Computed values

hydroxylated wurtzite ZnO(0001), with 5.6 bridging OH per nm², surface Zn atom (bonded to 4 O; 1.3 Å below the adsorbate-free surface's top heavy atom; one of 3 alike) beside reacted ZnEt2 (split into C2H5Zn (on O) and C2H5 (on Zn)), coverage 0.92 per nm² by HSE06 ΔSCF on r2SCAN+rVV10 geometries (remark: its lab check passed, but had no case like this; the slab has an unscreened polarization field; the slab's own field lowers the top's lines by roughly 0.2 eV against the substrate's; its calibration, in a metal, may not carry over; other products may be lower) -> binding energy E_b of the zinc 2p3/2 level with respect to the vacuum level of the surface without adsorbates (calibrated to one measured line) 1024.75 eV